Calculated properties

ordered Cd₀.₅Zn₀.₅S₀.₂₅Te₀.₇₅ [#160] (at the lattice parameters of Mg₂Zn₂STe₃) was studied in PET-OMat-S (machine-learned potential), where its bulk elastic modulus equals 47 GPa.
Ga₂InBAs₄ [#160] was studied in PET-OMat-S (machine-learned potential), where its bulk elastic modulus equals 64 GPa.
Within DFT-LDA, ordered TiMnNiGa₀.₅Al₀.₅ [#115] is found to have a bulk elastic modulus of 206 GPa.
When AgSbTe2 (Fm-3m) is measured, the bulk modulus is 45 GPa. AgSbTe₂ [#65] was studied in AM05, where its bulk elastic modulus equals 62 GPa.
Within PET-OMAD-S (machine-learned potential), ordered CdAl₁.₅Ga₀.₅Te₄ [#5] is found to have a bulk elastic modulus of 29 GPa.
Within DFT (PBEsol), Cu₂Pd₃ [#166] is found to have a bulk elastic modulus of 190 GPa.
Within PET-OMat-S (machine-learned potential), Al₃In₃Sb₄As₂ [#156] is found to have a bulk elastic modulus of 45 GPa.
Within hybrid DFT (HSE06), CdCu₄Zr [#216] (at the lattice parameters of ZrCu₄Zn) is found to have a bulk elastic modulus of 158 GPa.
Within hybrid DFT (HSE06), CuAg₂FrSe₂ [#12] is found to have a bulk elastic modulus of 11 GPa.
Within DFT (r2SCAN), NiRu₃ [#44] is found to have a bulk elastic modulus of 306 GPa.
WTa₃ [#71] was studied in PET-OMat-S (machine-learned potential), where its bulk elastic modulus equals 206 GPa.
ordered TiS₁.₅Te₀.₅ [#156] was studied in rVV10, where its bulk elastic modulus equals 39 GPa.
Within SevenNet-0 (machine-learned potential), NiCoCaSi₂ [#74] is found to have a bulk elastic modulus of 108 GPa.
C₂N₂Se₃ [#62] was studied in r2SCAN+D3(BJ), where its bulk elastic modulus equals 12 GPa.
AlMg₂ [#62] was studied in EAM (force field) (remark: doubtful: it relaxed to a cell whose proportions differ from the given one's by over 8%), where its bulk elastic modulus equals 38 GPa.
TiFe4In [F-43m] was studied in DFT (PBEsol) (remark: doubtful), where its bulk elastic modulus equals 178 GPa.
Within DFT (r2SCAN), Zn₄Al₆Sr [#187] is found to have a bulk elastic modulus of 71 GPa.
NiNb₂ [#140] was studied in PET-OMat-S (machine-learned potential), where its bulk elastic modulus equals 186 GPa.
Pt₃Se₂ [#155] was studied in HSEsol, where its bulk elastic modulus equals 144 GPa.
ordered In₀.₂Al₀.₈P₀.₄As₀.₆ [#119] was studied in SevenNet-0 (machine-learned potential), where its bulk elastic modulus equals 72 GPa.
ZnNiCo₂Mg₄ [#166] was studied in SevenNet-l3i5 (machine-learned potential), where its bulk elastic modulus equals 74 GPa.
Within MACE-MPA-0+D3(BJ) (machine-learned potential), LiO₂I [#63] is found to have a bulk elastic modulus of 35 GPa.
Within DFT (r2SCAN), ordered Sn₀.₁₂₅Si₀.₈₇₅ [#115] is found to have a bulk elastic modulus of 88 GPa.
Ni₂Co₅ [#12] was studied in EAM (force field), where its bulk elastic modulus equals 178 GPa.
Within DFT (PBEsol), Ti3GaC [Pm-3m] is found to have a bulk elastic modulus of 165 GPa.
ZnZr₃P [#63] (at the lattice parameters of Zr₃SiP) was studied in DFT (r2SCAN), where its bulk elastic modulus equals 121 GPa.
Within PET-OMat-S (machine-learned potential), In₁₂Ni₃CuNb₈ [#166] is found to have a bulk elastic modulus of 123 GPa.
ZnSiSbAs [I212121] was studied in DFT (PBEsol), where its bulk elastic modulus equals 64 GPa.
YTiNi [Pnma] was studied in DFT (PBEsol), where its bulk elastic modulus equals 94 GPa.
SnNa₂MgSe₄ [#82] was studied in hybrid DFT (HSE06) (remark: doubtful: it relaxed to a cell whose proportions differ from the given one's by over 8%), where its bulk elastic modulus equals 25 GPa.
Within PET-OMat-S (machine-learned potential), CrZn3 [I4/mmm] is found to have a bulk elastic modulus of 71 GPa.
When Cu (Fm-3m) is measured, the bulk modulus is 137.8 GPa. fcc Cu was studied in DFT (PBEsol), where its bulk elastic modulus equals 164 GPa.